Within MACE-MPA-0 (machine-learned potential), SnPbGe2 in R3m is found to have an elastic constant C44 of 12.28 GPa, a Poisson's ratio (Hill average) of 0.326, a longitudinal speed of sound in a polycrystal of 2.941 km/s, a transverse speed of sound in a polycrystal of 1.494 km/s and an elastic Debye temperature of 159.9 K.